We ran r2SCAN+rVV10 on a neutral Cd vacancy in Cd2ZnSe3 [Imm2] and found that its change in net magnetic moment per vacancy is 0.00 μ_B.
When a neutral missing selenium atom in ZrV<sub>2</sub>Se<sub>4</sub> [Cm] is calculated with r2SCAN+rVV10, the change in net magnetic moment per vacancy is 0.00 μ_B.
We ran DFT (r2SCAN) on a neutral missing copper atom in Cu<sub>2</sub>BeGeS<sub>4</sub> [I-42m] and found that its change in net magnetic moment per vacancy is 0.00 μ_B.
We ran DFT (r2SCAN) on a neutral missing sulfur atom in 4H-tin disulfide and found that its change in net magnetic moment per vacancy is 0.00 μ_B.
When a neutral missing oxygen atom in ZnBeO<sub>2</sub> [I-42d] is calculated with DFT (r2SCAN), the change in net magnetic moment per vacancy is 0.00 μ_B.
When a neutral Ga vacancy in BiGa2Se4 [P4/nnc] is calculated with DFT (r2SCAN), the change in net magnetic moment per vacancy is 1 μ_B.
We ran DFT (r2SCAN) on a neutral O vacancy in TmAcO3 [Pnma] (remark: 4f moments left out) and found that its change in net magnetic moment per vacancy is 0.00 μ_B.
We ran DFT (r2SCAN) on a neutral missing nitrogen atom in beta-diniobium nitride [P-31m] and found that its change in net magnetic moment per vacancy is 0.00 μ_B.
When a neutral missing selenium atom in ordered Mg<sub>0.5</sub>Hg<sub>0.5</sub>Se [I-42d] is calculated with r2SCAN+rVV10, the change in net magnetic moment per vacancy is 0.00 μ_B.
We ran r2SCAN+U on a neutral missing manganese atom in Ba<sub>8</sub>Mn<sub>8</sub>O<sub>21</sub> [Pm] and found that its change in net magnetic moment per vacancy is 5 μ_B.
We ran DFT (r2SCAN) on a neutral N vacancy in Ti8ON3 [C2/m] and found that its change in net magnetic moment per vacancy is 0.00 μ_B.
When a neutral Sr vacancy in Sr2Ag6In [P-3m1] is calculated with DFT (PBEsol), the change in net magnetic moment per vacancy is 0.00 μ_B.